DFT results

HSE06 hybrid DFT gives a Zn_{Ga}-Zn_{Ga} pair in gallium(III) nitride (GaN) (charge 0, spin 1, about Cs symmetry, nucleus: Ga with 4 N at 1.93 to 1.94 Å, 1.93 Å from the atom with the most spin) (remark: probably depends on the cell's size) a ⁶⁹Ga quadrupole coupling constant of 4.09 MHz, a quadrupole asymmetry parameter of 0.78, a Voronoi atomic spin population ρ of -0.006 electrons, a s-projected spin magnetization within the atom's PAW sphere of -0.007 electrons, a p-orbital spin population in the atom's PAW sphere of -0.009 electrons and a d-projected spin magnetization within the atom's PAW sphere of 0.012 electrons.
r2SCAN on HSE06 geometries gives a Be_{Ga}-Si_{Ga} pair in β-gallium(III) oxide (charge +1, spin 1/2, on the Ga site with 4 O at a mean 1.84 Å and the Ga site with 4 O at a mean 1.84 Å, about Cs symmetry, nucleus: Ga with 6 O at 1.92 to 2.08 Å, 4.2 Å from the atom with the most spin, mean of 2 alike) a ⁶⁹Ga quadrupole coupling constant of 20.6 MHz and a Voronoi atomic spin population ρ of 0.000 electrons.
r2SCAN on HSE06 geometries predicts that a B_{Al}-Ga_{Al} pair in aluminum nitride (AlN) (charge +1, spin 1/2, about C1 symmetry, nucleus: Ga with 4 N at 1.93 to 2.04 Å, part of the defect, 3.74 Å from the atom with the most spin) has a ⁶⁹Ga quadrupole coupling constant of 16.0 MHz and a Voronoi atomic spin population ρ of 0.000 electrons.